According to DFT (PBEsol), Ta2GeTe [Imm2, orthorhombic] ((010) biaxial strain, ε = -3%) has a density of states within about 0.2 eV of the Fermi level of 0.242 states/eV per atom, a mean Fermi velocity of 3.463 10⁵ m/s, an energy relative to the unstrained cell of 25.68 meV/atom and a mean in-plane stress, positive in tension of -7.314 GPa.

According to optB88-vdW, IrNi2Cu [Cmcm, orthorhombic] (remark: doubtful: it includes the strain energy of another functional's geometry) has an energy relative to the Pmmm order of -10.13 meV/atom.

At the DFT (PBE) level, Sc3Co4Ge4 [Immm, orthorhombic] shows a largest spin moment on one atom of 0.000 μB.

According to DFT (PBE), MgZnAl4O8 [F-43m, cubic] ((001) biaxial strain, ε = +0.75%) has a volume of 9.8 Å³/atom.

According to DFT (r2SCAN), a two-dimensional (2D) nanosheet of PbIn2Te4 has an ionization potential of 5.45 eV.

At the DFT (PBE) level, TiWO5 [Amm2, orthorhombic] ((010) biaxial strain, ε = +1.5%) (remark: doubtful: the cell's symmetry or starting geometry may have kept it from a lower structure) shows a density of states within about 0.2 eV of the Fermi level of 0.087 states/eV per atom.

At the SCAN level, GeS2 [Ibam, orthorhombic] ((001) biaxial strain, ε = -1.2%) shows a calculated band gap of 2.13 eV. As measured, unstrained GeS2 (phase not stated) has a band gap of 3.4 eV.

According to DFT (PBEsol), BeSnCTe [I2_12_12_1, orthorhombic] (under 3 GPa) has a volume of 18.4 Å³/atom.